{"compound": "amorphous In-Ga-Zn-O (In:Ga:Zn = 4:2:3)", "system": "Ga atom (bonded to 4 O; 3.86 Å from the defect) at interstitial H (charge -1; as H on metal; nearest metals Ga at 1.6 Å, Zn at 2.0 Å, In at 2.7 Å, Zn at 3.0 Å and Zn at 3.3 Å)", "method": "LAK on r2SCAN geometries", "remark": "such values missed their lab check; a learned potential made the glass; usually not the lowest form at this charge", "C_Q (e²qQ/h) of ⁷¹Ga [MHz]": 9.9}
{"compound": "the reaction Mo(N(CH3)2)* → Mo* + N(CH3)2* on Si-terminated tetragonal MoSi2(112)", "method": "rev-vdW-DF2", "remark": "this method missed its lab check; the saddle has no imaginary mode on a rigid slab; the barrier may be too low, as DFT didn't follow the whole path", "activation energy from the adsorbed reactant [eV]": 0.97}